Calculated properties

reaction Cu(hfac)2* → Cu(CF3C(O)CC(CF3)O)(hfac)* + H* on Al-terminated θ-CuAl2(001) precovered with 2.7 C2H5 per nm², 1.83 nm² cell, hfac: hexafluoroacetylacetonate by rev-vdW-DF2 (remark: the surface itself rearranges; a lower path, on which other bonds change too, may exist; further bonds break past the saddle) → stretched C-H bond length in the TS geometry (bond breaking) 1.79 Å, TS imaginary mode frequency with a frozen slab (absolute value) 1012 cm-1, q_Bader(ads) at the TS -5.75 e, ZPE difference between transition state and initial state -0.22 eV
cyclo[CCHCHCHCHCH]* + * → cyclo[CCCHCHCHCH]* + H* on Ti5Si3(0001) (Si/Ti-terminated) by rev-vdW-DF2 (remark: the program warned about an electronic state) → stretched C-H bond length in the TS geometry (bond breaking) 1.47 Å, TS imaginary mode frequency with a frozen slab (absolute value) 942 cm-1, ZPE difference between transition state and initial state -0.15 eV